First-principles data

[LDA] Mo2RuNi (space group P4/mmm): density of states within about 0.2 eV of the Fermi level = 0.612 states/eV per atom, mean Fermi velocity = 5.081 10⁵ m/s
[Stillinger-Weber (force field)] Cd2HgZn2Te5 (space group R3m): bulk modulus = 47 GPa
[CHGNet 0.3.0 (machine-learned potential)] BaCa2LaNi (space group P4/mmm): volume = 37.7 Å³ per atom
[LDA] CaVO3 (space group Cmcm): formation energy = -2.94 eV per atom
[GGA-PBEsol] Ti3NbAl2N2 (space group P3m1): density of states within about 0.2 eV of the Fermi level = 0.470 states/eV per atom, shear modulus (Hill average) = 120.8 GPa, Young's modulus (Hill average) = 293.9 GPa, elastic constant C11 = 321.1 GPa, elastic constant C12 = 92.39 GPa, elastic constant C13 = 103.7 GPa
[PBEsol+DMFT] Nb3Pd (space group Pm-3n): largest lasting moment of a d shell in the paramagnet = 0.160 μB, largest instantaneous moment of a d shell = 1.756 μB, mass enhancement of the quasiparticles = 1.153
[LDA] titanium monoxide (space group P-62m): density of states within about 0.2 eV of the Fermi level = 0.181 states/eV per atom
[PET-MAD-S 1.6 (machine-learned potential)] NaRhTe2 (space group P-3m1): formation energy = -0.70 eV per atom
[r²SCAN] ordered Mo0.25W0.75 (space group Immm), under biaxial strain of -2% in the (010) plane: calculated band gap = 0.00 eV
[GGA-PBEsol] MgHfZn2 (space group Fm-3m), with the lattice vectors of MgTiZn2: density of states within about 0.2 eV of the Fermi level = 0.261 states/eV per atom, mean Fermi velocity = 6.263 10⁵ m/s, Drude plasma energy (mean over directions) = 4.479 eV, resistivity times mean free path, ρλ (mean over directions) = 17.91 10⁻¹⁶ Ω m²
[r²SCAN] CuAu-ordered copper gallium sulfide (space group P-4m2): formation energy = -0.71 eV per atom
[GGA-PBEsol] CaHgSe2 (space group R-3m): formation energy = -0.97 eV per atom